Computed values

HSE06 on r2SCAN geometries gives substitutional Ru on the Si site at the interstitial-type Frank partial dislocation in cubic silicon (Si) (space group No. 227) (Burgers vector 1/3⟨111⟩, line along ⟨110⟩, fault plane (111), core structure: 5/7 ring, with every atom fourfold, one defect per 15.4 Å of line) (remark: the same calculation in r2SCAN missed its lab check) a binding energy to the dislocation (positive = attractive) at a Fermi level 0.19 eV above the VBM of 1.18 eV and a binding energy to the dislocation (positive = attractive) at a Fermi level 0.8 eV above the VBM of 1.18 eV.

DFT (r2SCAN) predicts that beryllium interstitial at the B-core 30-degree Shockley partial in cubic boron arsenide (BAs) (space group No. 216) (Burgers vector 1/6⟨112⟩, line along ⟨110⟩, glide plane (111), core structure: glide set, with its core atoms paired along the line, one defect per 13.5 Å of line) (remark: this method missed its lab check in Si) has a binding energy to the dislocation (positive = attractive) at a Fermi level 0.11 eV above the VBM of 1.59 eV and a binding energy to the dislocation (positive = attractive) at a Fermi level 0.7 eV above the VBM of 2.77 eV.

DFT (r2SCAN) predicts that C-site Cl impurity at the basal 90° Shockley partial dislocation with Si core in hexagonal silicon carbide (SiC) (space group No. 186) (4H polytype, Burgers vector 1/3⟨1-100⟩, line along ⟨11-20⟩, glide plane (0001), core structure: glide set, with the double-period reconstruction, one defect per 12.3 Å of line) (remark: this method missed its lab check in Si) has an E_b to the dislocation (q = +3, E_b > 0 attractive) of 1.51 eV, an E_b to the dislocation (q = +2, E_b > 0 attractive) of 1.53 eV, an E_b to the dislocation (q = +1, E_b > 0 attractive) of 1.60 eV, an E_b to the dislocation (q = 0, E_b > 0 attractive) of 1.70 eV and an E_b to the dislocation (q = -1, E_b > 0 attractive) of 1.85 eV.

dielectric-dependent r2SCAN hybrid on r2SCAN geometries predicts that beryllium on the gallium sublattice at the Ga-core Lomer dislocation in cubic gallium(III) arsenide (GaAs) (space group No. 216) (Burgers vector 1/2⟨110⟩, line along ⟨110⟩, glide plane (001), core structure: 5/7 ring, one defect per 16.0 Å of line) (remark: the same calculation in r2SCAN missed its lab check in Si; may be much too strong, as the cell's other dislocations add to the shear; only the best place tried, as it's hardly bound or is repelled; includes the potential of a charged line, which depends on the cell; the crystal between the cell's cores is strongly sheared) has an E_b to the dislocation (q = -1, E_b > 0 attractive) of -0.04 eV.

dielectric-dependent r2SCAN hybrid on r2SCAN geometries predicts that interstitial F at the In core of the 90° Shockley partial in InP (space group F-43m) (Burgers vector 1/6⟨112⟩, line along ⟨110⟩, glide plane (111), core structure: glide set, with the double-period reconstruction, one defect per 16.7 Å of line) (remark: the same calculation in r2SCAN missed its lab check in Si; includes the potential of a charged line, which depends on the cell) has an E_b to the dislocation, attraction positive, E_F − E_VBM = 64% of E_g, q = +1 at the core and -1 in the bulk of 1.25 eV.

HSE06 on r2SCAN geometries gives interstitial H at the threading mixed (a+c) dislocation in AlN (space group P63mc) (Burgers vector 1/3⟨11-23⟩, line along [0001], glide plane (1-100), lowest core structure found, one defect per 10.0 Å of line) (remark: the same calculation in r2SCAN missed its lab check in Si; may not be converged with the cell's size) a binding energy to the dislocation (positive = attractive) at a Fermi level 1.35 eV above the VBM of 2.25 eV and a binding energy to the dislocation (positive = attractive) at a Fermi level 4.15 eV above the VBM of 2.21 eV.